DFT results

compound	space group	case	method	remark	result
tetragonal AlTi2RhCu2	I4/mmm, #139	-	PBEsol	-	average DOS within approximately ±0.4 eV of the Fermi level 0.819 states/eV per atom
Ca4AuAgN2	Amm2	(010) surface, 7.0 Å film	r²SCAN	doubtful: the gap is so narrow that the bands may be crossed or inverted	computed band gap 0.14 eV
Ir7Rh	Fm-3m	-	mBEEF	-	average DOS within approximately ±0.4 eV of the Fermi level 0.970 states/eV per atom
Sc2RuNi	P4/mmm	(110) surface, 6.7 Å film	r²SCAN	-	surface energy 1.97 J m-2
RbAlSbH	R3m	(11-20) surface, 17.5 Å film	r²SCAN+SOC	doubtful: it includes the strain energy of another functional's geometry	surface energy 0.41 J m-2
tetragonal Mo14WNb	P4/mmm, #123	-	r²SCAN+rVV10	-	average DOS within approximately ±0.4 eV of the Fermi level 0.545 states/eV per atom
CaCu2Al3	P6/mmm	-	HSE06	-	computed band gap 0.00 eV
monoclinic GaB2P3	Cm, #8	neutral O at an interstitial site, supercell size: 24 atoms, reference: pure elements	r²SCAN+rVV10	-	defect formation energy -1.72 eV